Computed values

pristine TiN(100), reaction C4H10N* + H2 → BuNH2 + H* at a full inhibitor layer of butylamine (bound by BuNH2 → C4H10N* + ½ H2; 5.6 per nm²), lateral cell area 1.78 nm², under 10 Pa of gas | transition-state theory on rev-vdW-DF2//r2SCAN+rVV10 (remark: r2SCAN+rVV10 missed its lab check on layers' densities and losses; with estimated vibrations) | log10 of the net rate per site in s⁻¹, ignoring competing reactions (150 °C) -9.2 | log10 of the net rate per site in s⁻¹, ignoring competing reactions (250 °C) -5.9 | log10 of the net rate per site in s⁻¹, ignoring competing reactions (350 °C) -3.7 | log10 of the net rate per site in s⁻¹, ignoring competing reactions (450 °C) -2.2
SiO2(101) (α-cristobalite, 4.9 Si-H/nm²), reaction Si-H* + RuCp2 → Si-Ru(C5H5)* + CpH (RuCp2 = bis(cyclopentadienyl)ruthenium), lateral cell area 1.63 nm², under 10 Pa of gas | transition-state theory on ωB97M-V//r2SCAN+rVV10 (remark: r2SCAN+rVV10 missed its lab check on sticking probabilities) | log10 of the net rate per site in s⁻¹, ignoring competing reactions (150 °C) -25.3 | log10 of the net rate per site in s⁻¹, ignoring competing reactions (250 °C) -20.3 | log10 of the net rate per site in s⁻¹, ignoring competing reactions (350 °C) -16.8 | log10 of the net rate per site in s⁻¹, ignoring competing reactions (450 °C) -14.3
amorphous MoO3 with 4.1 OH per nm² (a model of molybdenum's native oxide), reaction O-H* + Ru(tmm)(CO)3 → O-Ru(CO)3(tmm·H)* (Ru(tmm)(CO)3 = tricarbonyl(trimethylenemethane)ruthenium) at a full inhibitor layer of butanethiol (bound by BuSH + OH* → C4H9S* + H2O; 4.1 per nm²), less one molecule per cell,, 1.46 nm² cell, gas at 10 Pa | transition-state theory on r2SCAN+rVV10 (remark: not checked against measurements; from a constrained structure, not a true saddle; one patch of a glass that a learned potential made; the product can fall back, so it assumes a further step that takes 1 s; with estimated vibrations) | log10 of the net rate per site in s⁻¹, ignoring competing reactions (150 °C) -11.5 | log10 of the net rate per site in s⁻¹, ignoring competing reactions (250 °C) -9.6 | log10 of the net rate per site in s⁻¹, ignoring competing reactions (350 °C) -9.8
OH-terminated monoclinic HfO2(-111) (2.3 terminal and 2.3 bridging OH nm⁻²), reaction O-[C3H9Si]* + Ru(EtCp)2 → O-Ru(EtCp)* + [C3H9Si]EtCp (Ru(EtCp)2 = bis(ethylcyclopentadienyl)ruthenium) at a full inhibitor layer of (dimethylamino)trimethylsilane (bound by SiMe3(NMe2) + H* → SiC3H9* + C2H7N; 3.1 per nm²), lateral cell area 1.31 nm², under 10 Pa of gas | transition-state theory on rev-vdW-DF2//r2SCAN+rVV10 (remark: not checked against measurements; crowded by its periodic images; from a constrained structure, not a true saddle; the final products' energy is unknown; with estimated vibrations) | log10 of the net rate per site in s⁻¹, ignoring competing reactions (150 °C) -66.0 | log10 of the net rate per site in s⁻¹, ignoring competing reactions (250 °C) -53.6 | log10 of the net rate per site in s⁻¹, ignoring competing reactions (350 °C) -45.2
amorphous TiO2 with 4.1 OH per nm², carrying the product of O-H* + Ru(chd)(CO)3 → O-Ru(CO)3(chd·H)*, reaction Ru(CO)3(chd·H)* + H2 → Ru(CO)2(chd·H)(H2)* + CO, lateral cell area 1.46 nm², under 10 Pa of gas | transition-state theory on rev-vdW-DF2//r2SCAN+rVV10 (remark: not checked against measurements; a lower path may exist; one patch of a glass that a learned potential made; the ligand could probably leave far faster unaided; with estimated vibrations) | log10 of the net rate per site in s⁻¹, ignoring competing reactions (150 °C) -14.3 | log10 of the net rate per site in s⁻¹, ignoring competing reactions (250 °C) -10.9 | log10 of the net rate per site in s⁻¹, ignoring competing reactions (350 °C) -8.7 | log10 of the net rate per site in s⁻¹, ignoring competing reactions (450 °C) -7.0
clean W(110) surface, reaction MoO2Br2 → MoO2Br* + Br* at a full inhibitor layer of aniline (bound by aniline → C6H6N* + ½ H2; 2.7 per nm²), less one molecule per cell,, lateral cell area 1.48 nm², under 10 Pa of gas | transition-state theory on r2SCAN+rVV10 (remark: not checked against measurements; the product can fall back, so it assumes a further step that takes 1 s; with estimated vibrations) | log10 of the net rate per site in s⁻¹, ignoring competing reactions (250 °C) -1.2 | log10 of the net rate per site in s⁻¹, ignoring competing reactions (400 °C) -0.7 | log10 of the net rate per site in s⁻¹, ignoring competing reactions (550 °C) -0.4
clean Ru(0001) surface, reaction TiBr4 → TiBr4* (between the inhibitors) at a full inhibitor layer of (dimethylamino)trimethylsilane (bound by SiMe3(NMe2) → SiC5H14N* + ½ H2; 1.9 per nm²), lateral cell area 1.57 nm², under 10 Pa of gas | transition-state theory on r2SCAN+rVV10 (remark: not checked against measurements; from a constrained structure, not a true saddle; other bonds change too; the adsorbed precursor is ionized, so this holds only at about one per cell; the inhibitors move aside, over an unknown barrier; the product can fall back, so it assumes a further step that takes 1 s; the top may be a constrained point on the way into the layer; with estimated vibrations) | log10 of the net rate per site in s⁻¹, ignoring competing reactions (250 °C) 4.1 | log10 of the net rate per site in s⁻¹, ignoring competing reactions (400 °C) 4.0 | log10 of the net rate per site in s⁻¹, ignoring competing reactions (550 °C) 2.6
amorphous Ta2O5 surface bearing 4.7 OH groups per nm², reaction O-[C5H13O2Si]* + MoCl5 → O-MoCl4* + [C5H13O2Si]Cl at a full inhibitor layer of trimethoxy(propyl)silane (bound by Si(nPr)(OMe)3 + H* → SiC5H13O2* + CH4O; 1.6 per nm²), less one molecule per cell,, lateral cell area 1.27 nm², under 10 Pa of gas | transition-state theory on HSE06-D3(BJ)//r2SCAN+rVV10 (remark: not checked against measurements; a higher saddle may lie on the way; from a constrained structure, not a true saddle; one patch of a glass that a learned potential made; other bonds change too; the slab has a lower form; with estimated vibrations) | log10 of the net rate per site in s⁻¹, ignoring competing reactions (250 °C) -17.4 | log10 of the net rate per site in s⁻¹, ignoring competing reactions (400 °C) -12.7 | log10 of the net rate per site in s⁻¹, ignoring competing reactions (550 °C) -10.5
clean Cu(111) surface, reaction [C6H13S]* + Ru(tmm)(CO)3 → [C6H13S]Ru(tmm)(CO)2* + CO (Ru(tmm)(CO)3 = tricarbonyl(trimethylenemethane)ruthenium) at a full inhibitor layer of hexanethiol (bound by HexSH → C6H13S* + ½ H2; 6.1 per nm²), less one molecule per cell,, lateral cell area 1.48 nm², under 10 Pa of gas | transition-state theory on rev-vdW-DF2//r2SCAN+rVV10 (remark: not checked against measurements; a structure isn't fully relaxed; from a constrained structure, not a true saddle; the final products' energy is unknown; with estimated vibrations) | log10 of the net rate per site in s⁻¹, ignoring competing reactions (150 °C) -38.6 | log10 of the net rate per site in s⁻¹, ignoring competing reactions (250 °C) -31.4 | log10 of the net rate per site in s⁻¹, ignoring competing reactions (350 °C) -26.5
H/Si0.5Ge0.5(100)-(2×1) (two H per dimer, one on each atom), reaction MoOCl4 → MoCl4* + O*, lateral cell area 1.22 nm², under 10 Pa of gas | transition-state theory on HSE06-D3(BJ)//r2SCAN+rVV10 (remark: r2SCAN+rVV10 missed its lab check on sticking probabilities; a higher saddle may lie on the way; an electron probably moves on adsorption; its electronic state is in doubt; one random arrangement of the alloy; other bonds change too; the product can fall back, so it assumes a further step that takes 1 s; with estimated vibrations) | log10 of the net rate per site in s⁻¹, ignoring competing reactions (150 °C) 2.1 | log10 of the net rate per site in s⁻¹, ignoring competing reactions (250 °C) 1.9 | log10 of the net rate per site in s⁻¹, ignoring competing reactions (350 °C) 1.7 | log10 of the net rate per site in s⁻¹, ignoring competing reactions (450 °C) 1.5
hydroxylated rutile SnO2(110), with 4.7 terminal OH and 4.7 bridging OH per nm², reaction O-[C3H9Si]* + Ru(EtCp)2 → O-Ru(EtCp)* + [C3H9Si]EtCp (Ru(EtCp)2 = bis(ethylcyclopentadienyl)ruthenium) at a full inhibitor layer of (dimethylamino)trimethylsilane (bound by SiMe3(NMe2) + H* → SiC3H9* + C2H7N; 2.3 per nm²), 1.29 nm² cell, gas at 10 Pa | transition-state theory on HSE06-D3(BJ)//r2SCAN+rVV10 (remark: not checked against measurements; from a constrained structure, not a true saddle; sensitive to the slab's thickness; the final products' energy is unknown; with estimated vibrations) | log10 of the net rate per site in s⁻¹, ignoring competing reactions (150 °C) -68.3 | log10 of the net rate per site in s⁻¹, ignoring competing reactions (250 °C) -55.2 | log10 of the net rate per site in s⁻¹, ignoring competing reactions (350 °C) -46.4
unpassivated a-Al2O3 slab without adsorbates, reaction RuCp2 → Ru(C5H5)* + C5H5* (RuCp2 = bis(cyclopentadienyl)ruthenium), lateral cell area 1.11 nm², under 10 Pa of gas | transition-state theory on r2SCAN+rVV10 (remark: this method missed its lab check on sticking probabilities; a lower path may exist; includes a rearrangement of the surface; one patch of a glass that a learned potential made; the product can fall back, so it assumes a further step that takes 1 s) | log10 of the net rate per site in s⁻¹, ignoring competing reactions (150 °C) -17.6 | log10 of the net rate per site in s⁻¹, ignoring competing reactions (250 °C) -16.3 | log10 of the net rate per site in s⁻¹, ignoring competing reactions (350 °C) -15.7 | log10 of the net rate per site in s⁻¹, ignoring competing reactions (450 °C) -15.3